r2SCAN+rVV10 predicts that the cubic hafnium dodecaboride (110)/cubic barium zirconate (110) interface (remark: this method failed a lab check: work of separation) has an ideal work of separation (W$_{sep}$) of 2.63 J m-2.
r2SCAN+rVV10 gives Fd-3m LaRh2(100) on Cm AlGa3N4(010) [wurtzite (11-20)] (remark: this method failed a lab check: work of separation) an ideal work of separation (W$_{sep}$) of 2.47 J m-2.